DFT results

1. alpha-molybdic oxide in No. 62, freestanding sheet, 2 layers thick: optB88-vdW cleavage energy 0.49 J m-2
2. monoclinic BAl3P4 in No. 9: r2SCAN ρ_calc 2.478 g cm⁻³, average nearest-neighbor distance 2.174 Å, lattice parameter a 12.88 Å, unit cell dimension b 7.449 Å, cell parameter along the c axis 6.372 Å, β (conventional cell) 109.0 degrees
3. monoclinic dicopper tin trisulfide, (010) face, 5.7 Å thick film: LDA (remark: doubtful) E_vac − EF 5.08 eV
4. monoclinic Cd3PbSn2S6 in No. 6: PBE electron effective mass m* 0.43 m_0
5. L10 NiPd, (110) face, 3.8 Å thick film: r2SCAN (remark: doubtful: it includes the strain energy of another functional's geometry) specific surface energy 1.90 J m-2
6. AlB2-type TiB2 in P6/mmm, neutral Ti vacancy, 24-atom cell: PBE electronic density of states near the Fermi level (within about 0.4 eV) 0.198 states/eV per atom
7. tetragonal YSi2TaO8 in No. 119, neutral vacant O site (Va_{O}) (site 1 of 2), 36-atom supercell: r2SCAN calculated largest Eg near the Fermi energy 2.050 eV, calculated energy of the lowest unoccupied state relative to the highest occupied state 2.050 eV
8. Ta2Se3Te in P3m1, As substituting for Se (site 2 of 6), 1 in 18: PET-MAD-S 1.6 (machine-learned potential) (remark: doubtful: it includes the strain energy of another functional's geometry) ΔE_sub 0.90 eV
9. BaAg2SnSe4 in I222, (010) surface, 7.7 Å film: PBE ionisation energy 5.63 eV
10. hexagonal Cd2SSe in No. 186, (10-10) face, 3.7 Å thick film: r2SCAN specific surface energy 0.32 J m-2
11. orthorhombic CoWP in No. 62, (010) face, 5.6 Å thick film: PBE E_vac − EF 4.85 eV
12. tetragonal Si3C2Ge in No. 119, (100) face, 6.5 Å thick film: MACE-MPA-0 (machine-learned potential) specific surface energy 1.50 J m-2
13. t-hafnium dioxide, (100) face, 5.3 Å thick film: SevenNet-l3i5 (machine-learned potential) specific surface energy 1.69 J m-2
14. trigonal Pb3SeTe2 in No. 164, neutral Pb-on-Te antisite (Pb_{Te}), pure-element reservoirs, 24-atom supercell: LDA (remark: doubtful) formation energy E_f 2.05 eV
15. LaCl3, (0001) film, about 9 Å thick, with Br for the outermost Cl: PBE calculated smallest valence-to-conduction band gap at the same k-point 3.158 eV
16. molybdenum, thin film exposing the (111) face, ~10 Å thick, outermost Mo replaced by Nb: r2SCAN E_vac − EF 3.56 eV
17. orthorhombic Sc3InAlN5 in No. 44, (010) face, 4.5 Å thick film: HSE06 electron affinity χ 2.18 eV
18. Ta3MoCo2 in Fmm2, (110) surface, 6.4 Å film: r2SCAN (remark: doubtful: it includes the strain energy of another functional's geometry) specific surface energy 3.09 J m-2
19. Cd3S2Se in P3m1, As substituting for Se (site 1 of 2), 1 in 6: r2SCAN ΔE_sub 2.16 eV
20. trigonal HgZnSe2 in No. 156, Cd-on-Zn substitution (Cd_{Zn}) (site 2 of 2), 1/8 substitution: PBE ΔE_sub 0.07 eV
21. monoclinic InGaAl2O6 in No. 8, Hg-on-Al substitution (Hg_{Al}) (6-fold site), 1/6 substitution: PBE calculated largest Eg near the Fermi energy 1.625 eV, calculated energy of the lowest unoccupied state relative to the highest occupied state 0.106 eV
22. Mg2Hg2ZnTe5 in Cm, neutral Mg interstitial, 30-atom cell, from the pure elements: RPBE (remark: doubtful: it includes the strain energy of another functional's geometry) formation energy E_f 0.20 eV
23. tetragonal sodium thioarsenate in No. 114, (001) face, 18.0 Å thick film: PBEsol ionisation energy 5.90 eV
24. GeCrTe3, neutral Te-on-Cr antisite in a sheet, 30-atom cell: PBE total spin magnetic moment of the cell 14 μ_B, max. atomic spin moment ms 2.841 μ_B